Within r²SCAN, an In atom (bonded to 5 O; 3.84 Å from the defect) at an O vacancy holding one H (charge -1; as H on metal; the missing O was bonded to 1 In, 2 Ga and 1 Zn; nearest metals Zn at 1.8 Å, Ga at 2.2 Å, Ga at 2.4 Å, In at 2.5 Å and Ga at 2.9 Å) in amorphous InGaZnO4 (a-InGaZnO4) (remark: not checked against measurements; a learned potential made the glass; it may ionize in a larger cell; metals trap two of the electrons, and in HSE06 such forms are almost never as stable as charge +1; includes a lasting rearrangement of the glass; without the cell's charged background, about 0.2 eV higher per unit of positive charge; with the core hole its sign may differ) is found to have an In 1s binding energy shift in the initial-state approximation, relative to the In mean in the pristine film of -0.18 eV and an initial-state In 1s core-level binding energy shift relative to the same atom in the defect-free structure of 0.28 eV.